{"formula": "Ru2ZnGe", "sg": "P4/mmm", "xc": "MS2", "remark": "doubtful: it includes the strain energy of another functional's geometry", "formation energy [eV/atom]": -0.17}
{"formula": "V2CP MAX phase", "sg": "P63/mmc", "xc": "PET-OMAD-S (machine-learned potential)", "volume [Å³/atom]": 10.8}